Crystal, Space group, Theory, Bulk modulus K [GPa]
LiTiPdIn, F-43m, PET-OMAD-S (machine-learned potential), 110
Ni4Ga4SiGe, C2/m, GGA-PBEsol, 142
Cs2B2ZrO6, R-3m, MACE-MPA-0 (machine-learned potential), 35
BeZn2S3, Imm2, LDA, 91